Calculated properties

We ran r2SCAN+rVV10 on Cs2BiSe6 (space group R-3, rhombohedral) and found that its density ρ is 5.38 g/cm³, its cohesive energy Ec is 2.91 eV/atom and its electronic density of states at the Fermi level N(EF) is 0.288 per eV per atom. When weberite-type Sm3NbO7 (space group C2221, orthorhombic) is calculated with DFT-r2SCAN, the density ρ is 7.01 g/cm³ and the energy relative to competing phases is -11 meV atom⁻¹. When Th2Se5 (space group P42/nmc, tetragonal) is calculated with rev-vdW-DF2, the density ρ is 8.37 g/cm³, the energy relative to competing phases is -64 meV atom⁻¹ and the electronic density of states at the Fermi level N(EF) is 0.09 per eV per atom. Experimentally, Th2Se5 (P42/nmc) has a density of 8.34 g/cm³ (tetragonal, calculated from X-ray cell). When CaSeBr (space group P21/c) is calculated with vdW-DF-cx, the density ρ is 4.40 g/cm³ and the energy relative to competing phases is 41 meV atom⁻¹. We ran r2SCAN+rVV10 on SrNiN (space group P4/mmm) and found that its density ρ is 5.26 g/cm³ and its cohesive energy Ec is 4.55 eV/atom. We ran DFT-r2SCAN on BaLa2S4 (space group I-42d, tetragonal) and found that its density ρ is 5.01 g/cm³, its energy relative to competing phases is 21 meV atom⁻¹ and its cohesive energy Ec is 5.59 eV/atom. In the lab, BaLa2S4 (Th3P4 type, I-43d) shows a density of 5.09 g/cm³ (X-ray density). We ran DFT-PBEsol on Co3Cu2Be2Al2 (space group I4/mmm, tetragonal) and found that its density ρ is 6.75 g/cm³ and its electronic density of states at the Fermi level N(EF) is 0.19 per eV per atom. When LiTaN2 (space group I41/amd) is calculated with optB86b-vdW, the density ρ is 8.94 g/cm³ and the energy relative to competing phases is -63 meV atom⁻¹. We ran r2SCAN+rVV10 on thallium antimony disulfide (space group Cm, monoclinic) and found that its density ρ is 6.36 g/cm³, its energy relative to competing phases is 44 meV atom⁻¹ and its cohesive energy Ec is 3.20 eV/atom. In experiments on TlSbS2 (weissbergite, P-1), the density is 5.79 g/cm³. When GdIrH6 (space group F-43m, cubic) is calculated with DFT-r2SCAN, the density ρ is 7.13 g/cm³, the energy relative to competing phases is -139 meV atom⁻¹ and the cohesive energy Ec is 3.71 eV/atom. When SrCaSi (space group Pnma, orthorhombic) is calculated with DFT-r2SCAN, the density ρ is 2.85 g/cm³, the energy relative to competing phases is -19 meV atom⁻¹ and the cohesive energy Ec is 3.40 eV/atom. We ran vdW-DF3-opt2 on K2NaBP2 (space group Ibam, orthorhombic) and found that its density ρ is 2.13 g/cm³ and its energy relative to competing phases is 169 meV atom⁻¹. When Nb2Os (space group I4/mmm, tetragonal) is calculated with DFT-r2SCAN, the density ρ is 12.49 g/cm³, the energy relative to competing phases is 71 meV atom⁻¹, the cohesive energy Ec is 7.23 eV/atom and the electronic density of states at the Fermi level N(EF) is 0.61 per eV per atom. When SrB2C2 (space group I4/mcm, tetragonal) is calculated with DFT-r2SCAN, the density ρ is 3.73 g/cm³, the energy relative to competing phases is -38 meV atom⁻¹ and the cohesive energy Ec is 6.26 eV/atom. We ran r2SCAN+rVV10 on CsHgIBr2 (space group Pmm2, orthorhombic) and found that its density ρ is 5.56 g/cm³ and its cohesive energy Ec is 2.30 eV/atom. We ran DFT-r2SCAN on Pb2HfSnO6 (space group R3, rhombohedral) and found that its density ρ is 9.65 g/cm³ and its energy relative to competing phases is 34 meV atom⁻¹. When Li2Sb (space group Pmmn, orthorhombic) is calculated with DFT-r2SCAN, the density ρ is 3.84 g/cm³, the energy relative to competing phases is -2 meV atom⁻¹, the cohesive energy Ec is 2.56 eV/atom and the electronic density of states at the Fermi level N(EF) is 0.14 per eV per atom. Measurements on Li2Sb (Mg2Ga type, P-62c) find a density of 3.79 g/cm³ (directly measured density). We ran DFT-PBEsol on La2CoGaO6 (space group R-3, rhombohedral) and found that its density ρ is 7.47 g/cm³. We ran DFT-r2SCAN on LiLa2HO3 (space group Immm, orthorhombic) and found that its density ρ is 6.38 g/cm³, its energy relative to competing phases is -17 meV atom⁻¹ and its cohesive energy Ec is 5.69 eV/atom. When it is measured, the density is 6.4 g/cm³ (orthorhombic, approximate value). When titanium(IV) oxyhydroxide (space group Ima2, orthorhombic) is calculated with r2SCAN+rVV10, the density ρ is 3.16 g/cm³, the energy relative to competing phases is 62 meV atom⁻¹ and the cohesive energy Ec is 5.18 eV/atom. When CaAuAs (space group F-43m, cubic) is calculated with r2SCAN+rVV10, the density ρ is 7.52 g/cm³, the energy relative to competing phases is 184 meV atom⁻¹, the cohesive energy Ec is 3.83 eV/atom and the electronic density of states at the Fermi level N(EF) is 0.01 per eV per atom. We ran r2SCAN+D4 on Si2CN2H2 (space group Aea2, orthorhombic) and found that its density ρ is 2.59 g/cm³. When NaLi2Sm2Tl4 (space group I4/mmm, tetragonal) is calculated with DFT-r2SCAN, the density ρ is 8.59 g/cm³, the energy relative to competing phases is 54 meV atom⁻¹ and the electronic density of states at the Fermi level N(EF) is 0.48 per eV per atom. When iron cyanamide (space group P63/mmc, hexagonal) is calculated with DFT-r2SCAN, the density ρ is 3.90 g/cm³ and the cohesive energy Ec is 5.42 eV/atom.